| Formula | Symmetry | Case | Method | Result | measured |
|---|---|---|---|---|---|
| rhombohedral scandium(III) selenide | R-3 | - | B3LYP | calculated minimum direct band gap 2.427 eV | Sc2Se3 (Fddd): band gap 2.13 eV |
| CsFeI3 | P63/mmc | spins ferromagnetic | r²SCAN | highest spin moment of any atom 3.583 Bohr magnetons | - |
| tetragonal AgHgPS4 | I-4 | - | BEEF-vdW | volume 25.9 Å³/atom | - |
| rhombohedral CoAg6 | R-3m | - | PBEsol+DMFT | maximum PM-phase persistent d-shell moment 1.774 Bohr magnetons; maximum equal-time d-shell moment 1.921 Bohr magnetons | - |
| rhombohedral Y3ScO6 | R-3 | +2.25% biaxial strain in the (10-10) plane | TASK | calculated band-gap energy 6.08 eV | - |
| Ir2Rh4Al3Cd3 | Pmmm | - | r²SCAN | E_form -0.61 eV/atom | - |
| cubic ZnAg7 | Fm-3m | - | LDA | DOS near EF (about ±0.2 eV) 0.287 states/eV per atom | - |
| monoclinic CoIn | C2/m | - | AM05 | magnetic moment 0.54 μB per atom | - |